We ran LAK on r2SCAN geometries on an O atom (bonded to 1 In, 1 Ga and 1 Zn; 2.85 Å from the defect) at interstitial H (charge -1; as H on metal; nearest metals Zn at 1.8 Å, In at 2.0 Å, Zn at 2.1 Å, Ga at 3.1 Å and Ga at 3.4 Å) in amorphous InGaZnO4 (cooled at 3 K/ps) (remark: such values missed their lab check; a learned potential made the glass; usually not the lowest form at this charge; includes a lasting rearrangement of the glass) and found that its C_Q (e²qQ/h) of ¹⁷O is -3.80 MHz.